Calculations on an arsenic substitutional on tin in rhombohedral Sn₆Cu₅Au [R-3] (on 1 of 12 sublattice sites) with r2SCAN+SOC (remark: doubtful: it includes the strain energy of another functional's geometry) yield a substitution energy of 0.25 eV.
With vdW-DF-cx, we obtain for a tungsten substitutional on iron (8-fold site) in triclinic Al₂Fe₃Si₃ [P-1] (on 1 of 12 sublattice sites) (remark: doubtful: it includes the strain energy of another functional's geometry) a substitution energy of 1.50 eV.
With PET-OMAD-S (machine-learned potential), we obtain for a bismuth substitutional on tin (4-fold site) in orthorhombic Sn₃GaRh₄Ca₂ [C222] (on 1 of 9 sublattice sites) a substitution energy of 0.69 eV.
With rMS-RPBEl, we obtain for a thallium substitutional on aluminum in monoclinic AlPd₃Pt₄ [C2/m] (on 1 of 4 sublattice sites) (remark: doubtful: it includes the strain energy of another functional's geometry) a substitution energy of 3.17 eV.
With LDA, we obtain for Ru substituting for Al in Ti2AlC MAX phase [P63/mmc] (1 in 8) (remark: doubtful: it includes the strain energy of another functional's geometry) a substitution energy of 1.58 eV.
With PBEsol, we obtain for an iron substitutional on rhodium (11-fold site) in tetragonal Rh₅ZrSi [P4/mmm] (on 1 of 20 sublattice sites) a substitution energy of 0.76 eV.
With r2SCAN, we obtain for Pb substituting for Al (4-fold site) in Sr2Pt4Al3Si [C222] (1 in 9) a substitution energy of 1.62 eV.
With rVV10, we obtain for B substituting for Si in SiTe2 [C2/c] (1 in 12) a substitution energy of 1.39 eV.
With PET-OMat-S (machine-learned potential), we obtain for a sodium substitutional on calcium (next to 4 Ca and 12 Pt) in monoclinic InPt₈Ca₃ [Cm] (on 1 of 9 sublattice sites) a substitution energy of 1.45 eV.
With N12, we obtain for Ag substituting for Mo (next to 4 Nb and 4 W) in Nb3W2Mo4 [P-3m1] (1 in 16) (remark: doubtful: it includes the strain energy of another functional's geometry) a substitution energy of 2.33 eV.
Calculations on a cadmium substitutional on zinc (site 2 of 3) in tetragonal AlGa₃Zn₄Ca₂ [P-4m2] (on 1 of 16 sublattice sites) with r2SCAN yield a substitution energy of 0.29 eV.
Calculations on an yttrium substitutional on scandium in rock-salt scandium monosulfide (on 1 of 27 sublattice sites) with PET-OMat-S (machine-learned potential) yield a substitution energy of -0.14 eV.
With LDA, we obtain for an iodine substitutional on selenium (next to 3 Cu and 3 Hf) in triclinic HfCu₂Se₃ [P-1] (on 1 of 12 sublattice sites) (remark: doubtful: it includes the strain energy of another functional's geometry) a substitution energy of 1.24 eV.
With HSE06, we obtain for Sb substituting for Te (4-fold site) in Sc2Te3 [P-1] (1 in 18) a substitution energy of 2.11 eV.
Calculations on B substituting for N in Ba2CoAgN [P4/mmm] (1 in 6) with PBEsol yield a substitution energy of 3.04 eV.
With r2SCAN, we obtain for a strontium substitutional on lanthanum (17-fold site) in monoclinic Zn₉Ru₂La₃ [C2/m] (on 1 of 6 sublattice sites) a substitution energy of 0.94 eV.
With TM, we obtain for S substituting for O in Ba2LaTaO6 [R-3] (1 in 18) (remark: doubtful: it includes the strain energy of another functional's geometry) a substitution energy of 2.69 eV.
With PBEsol, we obtain for a gallium substitutional on aluminum (next to 3 Ag and 9 Al) in rhombohedral AlAg [R-3m] (on 1 of 16 sublattice sites) a substitution energy of 0.06 eV.
With r2SCAN, we obtain for an iron substitutional on platinum (next to 8 Co and 4 Pt) in tetragonal Pt₅Co₄ [I4/mmm] (on 1 of 15 sublattice sites) a substitution energy of -0.30 eV.
Calculations on S substituting for N in YTaN2 [R-3m] (1 in 14) with r2SCAN yield a substitution energy of 1.86 eV.
Calculations on a germanium substitutional on gallium (next to 1 Au and 2 Ga) in monoclinic Ga₄Au₂Sc₃ [C2/m] (on 1 of 16 sublattice sites) with LDA (remark: doubtful: it includes the strain energy of another functional's geometry) yield a substitution energy of 0.06 eV.
With r2SCAN, we obtain for Ba substituting for La in CaLaPdCu [Amm2] (1 in 6) a substitution energy of 0.67 eV.
Calculations on a tungsten substitutional on niobium (next to 4 Mo and 4 Rh) in orthorhombic RhMo₃Nb₄ [Pmmm] (on 1 of 16 sublattice sites) with mBEEF (remark: doubtful: it includes the strain energy of another functional's geometry) yield a substitution energy of 0.78 eV.
Calculations on a palladium substitutional on copper in tetragonal CuTlS [P4/nmm] (on 1 of 8 sublattice sites) with PET-OMat-S (machine-learned potential) (remark: doubtful: it includes the strain energy of another functional's geometry) yield a substitution energy of 0.12 eV.